1. C2H10O3S in P21/c: r2SCAN+rVV10 electrons per atom (filled shells, C 2p) 3.4, band centre from the valence band top (filled shells, C 2p) -4.78 eV, electrons per atom (filled shells, H 1s) 0.5, band centre from the valence band top (filled shells, H 1s) -5.44 eV, electrons per atom (filled shells, O 2p) 5.0, band centre from the valence band top (filled shells, O 2p) -3.21 eV
2. AcCuTeO6 in P312: r²SCAN theoretical least direct gap 1.46 eV, theoretical band gap with spin-orbit coupling 1.33 eV
3. RhSbO4 in P21/c: r2SCAN shifted to the HSE06 gap refractive index at 589 nm (at 28° from a) 2.40, refractive index at 589 nm (along b) 2.43, refractive index at 589 nm (at 50° from c) 2.60
4. BiIn$_{7}$Cs$_{2}$ in P-4m2, #115: r²SCAN resistivity times mean free path along worst axis 141 ×10⁻¹⁶ Ω m²
5. La8CoRh2Cu in P2/m: r²SCAN volume 31.4 Å³/atom
6. KGe$_{2}$Cl$_{5}$ in I4/mcm, #140: r2SCAN+rVV10 theoretical least direct gap 2.96 eV
7. Nd$_{4}$Ge$_{3}$S$_{12}$ in R3c, #161: r²SCAN elastic constant (C11) 72.3 GPa, elastic constant (C12) 53.8 GPa, elastic constant (C13) 37.8 GPa, elastic constant (C33) 101 GPa, elastic constant (C44) 21.8 GPa, elastic constant (C14) 6.6 GPa
8. Sr2YHfO6 in P21/c: r²SCAN elastic constant (C44) 61.1 GPa, elastic constant (C55) 52.2 GPa, elastic constant (C66) 66.4 GPa, elastic constant (C15) -1.3 GPa, elastic constant (C25) 7.0 GPa, elastic constant (C35) -5.9 GPa